First-principles data

Crystal  Symmetry  System  Functional  Calculated band gap [eV]  experiment
Ga1 La4 Mg1  P4/mmm  -  AM05  0.00  -
Rb2MgSiO4  I-42m  -  TASK  6.34  -
ordered In0.4Ga0.6Sb  I-4m2  -  HISS+SOC  0.45  In0.4Ga0.6Sb (alloy, F-43m): band gap 0.4 eV (polycrystal, 300 K, electrical and optical)
γ-Ge3N4  -  uniaxial strain ε = -2% along [001]  GLLB-SC  3.79  -